First-principles data

When CaZrSb2 (R3m, #160) is calculated with DFT-PBEsol (remark: without LO-TO splitting), the highest Γ-point phonon frequency is 198 cm-1.
When Ca3BeN2O (P4/mmm, #123) is calculated with DFT (r2SCAN) (remark: without LO-TO splitting), the highest Γ-point phonon frequency is 1254 cm-1.